Calculated properties

DFT-r2SCAN run on TiPdSi (P4/nmm) finished: theoretical bandgap = 0.0 eV
GW (G0W0 from PBEsol) run on ordered Sc0.5Al0.5N (P3m1) finished: theoretical bandgap = 4.3 eV